First-principles data

[DFT (PBE)] GaAl5P6 (#8): computed energy gap = 1.8 eV
[PBE+D3(BJ)] GeSnO2 (#99), at 2 GPa: computed energy gap = 0.4 eV
[HSE06 hybrid DFT] In4P2AsSb (#115), at 6 GPa: computed energy gap = 0.9 eV
[r2SCAN meta-GGA] Na2SnWO6 (#148): computed energy gap = 3.4 eV
[DFT (PBEsol)] C15 TaV2 (Fd-3m), -4.5% biaxial strain in the (001) plane, other dimensions held: computed energy gap = 0.0 eV; vs experimental value: unstrained TaV2 (C-15, Fd-3m): band gap 0 eV (a metal, no gap)
[MS2] TiMoS2Te2 (P3m1): computed energy gap = 0.0 eV
[r2SCAN meta-GGA] Cd2ZnS3 (#119), +1% uniaxial deformation along [100]: computed energy gap = 1.7 eV
[DFT-LDA] Mo2SSe3 (#164), -1.6% biaxial strain parallel to (0001): computed energy gap = 0.4 eV
[HSE06@PBE] Al2GaP2As (#156), +2% uniaxial deformation along [11-20]: computed energy gap = 1.7 eV
[mBJ] gamma-Li3PO4: computed energy gap = 9.0 eV; vs experimental value: band gap 8.0 eV (γ, single crystal)
[DFT (PBEsol)] Pt2Ni2GeSi3 (#6), (010)-plane biaxial strain: -2.4%, cell clamped out of plane: computed energy gap = 0.0 eV
[DFT (PBE)] SrTaNb2C6 (Cm), -3.6% biaxial strain in the (010) plane, other dimensions held: computed energy gap = 0.0 eV
[GW (G0W0 from PBEsol)] InAl2Sb2As (P3m1): computed energy gap = 0.8 eV
[r2SCAN meta-GGA] Pb2HfSnO6 (Amm2): computed energy gap = 2.8 eV
[DFT (PBEsol)] TiSiN2O (#9), at 4 GPa: computed energy gap = 2.6 eV
[r2SCAN+D3(BJ)] InGaAl2P4 (#156): computed energy gap = 1.6 eV